ordered Ga0.25Al0.75Sb0.25As0.75 (P3m1) was studied in TASK, where its theoretical smallest valence-to-conduction band gap at the same k-point equals 0.845 eV.
monoclinic WZnO4 (under uniaxial strain of -1% in the [001] direction) was studied in HSE06, where its theoretical bandgap energy equals 4.5 eV.
Within HSE06, SnCdPb2Te4 (R3m) is found to have a volume per atom of 32 A^3/atom.
Al2AuCo2IrMn2 (Imma) was studied in SCAN+rVV10, where its theoretical bandgap energy equals 0.0 eV.